compound  system  functional  remark  isotropic ²⁹Si hyperfine coupling a [MHz]  axial ²⁹Si hyperfine coupling b (A∥ = a + 2b) [MHz]
Si-I  Pt_Si–O_i center, charge -1, spin 1/2, about Cs symmetry, nucleus: Si with 4 Si at 2.36 to 2.37 Å, 5.92 Å from the atom with the most spin, mean of 2 alike  r2SCAN on HSE06 geometries  sensitive to the k-mesh; rough, as it's sensitive to the k-mesh; the isotropic part lacks core polarization  -37.9  -4.22